Within HSE06 hybrid DFT, Co1 In2 Sc3 (P4/mmm) is found to have an electronic DOS in a window of about ±0.2 eV centered on the Fermi energy of 0.265 states/eV per atom, a spin polarization P close to the Fermi level of 7.28 % and a largest local magnetic moment (spin contribution) of 1.790 μ_B. Within DFT (PBEsol), Cu substituting for Co in Mn2CoZn (P4mm) (1 in 8) (remark: doubtful) is found to have an electronic DOS in a window of about ±0.4 eV centered on the Fermi energy of 0.999 states/eV per atom, a spin polarization P close to the Fermi level of 34.75 %, a M_tot per cell of 13.28 μ_B and a largest local magnetic moment (spin contribution) of 2.194 μ_B. Within HSE06 hybrid DFT, Cr2 Ta5 V1 (I4/mmm) is found to have a bulk elastic modulus of 212 GPa. Within r2SCAN meta-GGA, gallium at the magnesium position (site 2 of 5) in In1 Mg14 Sn1 (P4/mmm) (1/28 substitution) is found to have an a-axis length of 6.310 angstrom, a cell parameter along the c axis of 8.933 angstrom, a mean dopant-site bond length (CN = 12) of 3.121 angstrom and a relative variation of the volume per atom of -1.379 %. A neutral oxygen interstitial in Ca5 Mg1 (P4/mmm) (24-atom simulation cell, Ca-rich chemical potentials) was studied in r²SCAN+D3(BJ)-ATM, where its defect formation energy equals -5.70 eV. Li4CaSc3 (Cmmm) was studied in DFT (PBEsol), where its calculated density equals 1.864 g cm⁻³, its mean nearest-neighbor separation equals 3.008 angstrom, its a-axis length equals 7.185 angstrom, its cell parameter along the b axis equals 10.06 angstrom, its cell parameter along the c axis equals 4.993 angstrom and its mean interatomic distance between calcium and its 8 nearest neighbouring atoms equals 3.087 angstrom. Within PBEsol+D3(BJ), the (11-20) surface of GaAl3N2P2 (P3m1) (8.7 Å film) is found to have an electron affinity (EA) of 4.01 eV. The (100) surface of In2STe2 (Imm2) (6.5 Å film) was studied in rev-vdW-DF2, where its electron affinity (EA) equals 4.22 eV.